Calculated properties

Q: What does r2SCAN+SOC give for Sn2Pt3CoU4 (space group Amm2) (remark: doubtful: it includes the strain energy of another functional's geometry)?
A: The alloy formation enthalpy from the P4/mbm parent compounds U2Co2Sn and U2Pt2Sn is 11.66 meV per atom.